Computed values

[rigid-ion Morse (force field)] (110) SnTiO4 surface in No. 109, film thickness 7.1 Å: surface energy = 1.97 J m-2
[PET-MAD-S 1.6 (machine-learned potential)] B-type Sc2O3 in C2/m, (100) surface, 10.8 Å film: surface energy = 1.36 J m-2
[PET-OMAD-S (machine-learned potential)] (001) K2NiF4-type Ba2SnO4 surface, film thickness 6.6 Å: surface energy = 0.52 J m-2
[r²SCAN] CaZn2Sb2 in P-3m1, (10-11) surface, 10.4 Å film (remark: doubtful: it includes the strain energy of another functional's geometry): surface energy = 0.35 J m-2
[RPBE] (001) WRuO4 surface in No. 113, film thickness 17.0 Å (remark: doubtful: it includes the strain energy of another functional's geometry): surface energy = 1.33 J m-2
[PBEsol] (100) Co2GeSi surface in No. 4, film thickness 13.6 Å (remark: doubtful: it includes the strain energy of another functional's geometry): surface energy = 1.80 J m-2
[PBEsol] (001) GeSiN2O surface in No. 4, film thickness 9.6 Å: surface energy = 1.58 J m-2
[PET-OMAD-S (machine-learned potential)] (100) W3GeSi5 surface in No. 42, film thickness 9.1 Å: surface energy = 2.13 J m-2
[PBEsol] (100) Cr2AlAs surface in No. 4, film thickness 4.7 Å: surface energy = 1.57 J m-2
[r²SCAN] (11-20) MgO2 surface in No. 166, film thickness 6.3 Å (remark: doubtful: it includes the strain energy of another functional's geometry): surface energy = 1.60 J m-2
[PET-OMat-S+D3(BJ) (machine-learned potential)] (11-20) HgMg3S2Te2 surface in No. 156, film thickness 4.3 Å: surface energy = 0.39 J m-2
[LDA] millerite (NiS) in R3m, (11-20) surface, 14.1 Å film: surface energy = 1.04 J m-2
[PET-OMAD-S (machine-learned potential)] Li3In in I4/mmm, (100) surface, 8.4 Å film: surface energy = 0.59 J m-2
[PBE+D3(BJ)] (100) CuSbS2 surface in No. 62, film thickness 15.0 Å (remark: doubtful: it includes the strain energy of another functional's geometry): surface energy = 0.69 J m-2
[revPBE] (111) fluorite-type LuH2 surface in No. 225, film thickness 8.7 Å (remark: doubtful: it includes the strain energy of another functional's geometry): surface energy = 0.73 J m-2
[LDA (VWN)] (010) TiSi surface in No. 65, film thickness 6.2 Å (remark: doubtful: it includes the strain energy of another functional's geometry): surface energy = 1.46 J m-2
[PBEsol] (0001) Au2Cu surface in No. 164, film thickness 6.6 Å: surface energy = 0.81 J m-2
[LDA] chalcopyrite MgSiN2 in I-42d, (110) surface, 4.9 Å film (remark: doubtful: it includes the strain energy of another functional's geometry): surface energy = 2.46 J m-2
[PBEsol] (001) GdSb surface in No. 225, film thickness 15.3 Å (remark: doubtful: it includes the strain energy of another functional's geometry): surface energy = 0.63 J m-2
[r²SCAN] (100) Ta2Nb3WC6 surface in No. 12, film thickness 9.4 Å (remark: doubtful: it includes the strain energy of another functional's geometry): surface energy = 3.03 J m-2
[PBEsol] (001) BaLa2HfO6 surface in No. 14, film thickness 8.7 Å: surface energy = 1.04 J m-2
[EAM (force field)] (010) CoFe surface in No. 74, film thickness 4.0 Å: surface energy = 1.77 J m-2
[PET-OMat-S (machine-learned potential)] alpha-MoSi2 in I4/mmm, (001) surface, 11.7 Å film: surface energy = 2.12 J m-2
[LDA] (11-20) Ca2Zn2S3Se surface in No. 156, film thickness 6.3 Å (remark: doubtful: it includes the strain energy of another functional's geometry): surface energy = 0.52 J m-2